HSEsol run on Zn₂CaAs₂ (space group P3̄m1, no. 164) finished: theoretical smallest direct gap = 1.25 eV, crystal density = 5.21 g cm⁻³, energy above the lowest-energy combination of other phases = -100 meV per atom; vs measured: density = 5.06 g/cm³ (CaAl2Si2 type, X-ray density, X-ray diffraction)